Calculated properties

According to r2SCAN on HSE06 geometries, a nitrogen–lanthanum defect pair (NO–LaZr) in m-zirconia (charge +1, spin 1/2, on the O site with 3 Zr at a mean 2.09 Å, about C1 symmetry, nucleus: Zr with 7 O at 2.04 to 2.31 Å, 3.15 Å from the atom with the most spin) has a quadrupole coupling eQVzz/h of ⁹¹Zr of -36.7 MHz and a net spin on the atom (in its Voronoi cell) of 0.012 electrons.

According to DD-PBE0 on HSE06 geometries, Ta on Hf's site next to interstitial O in HfZrO4 (space group Pc) (polar orthorhombic phase, Hf and Zr in alternate (001) planes, charge -2, spin 1/2, about C1 symmetry, nucleus: Zr with 7 O at 2.03 to 2.30 Å, 3.42 Å from the atom with the most spin) (remark: not checked against measurements) has a quadrupole coupling eQVzz/h of ⁹¹Zr of 33.3 MHz.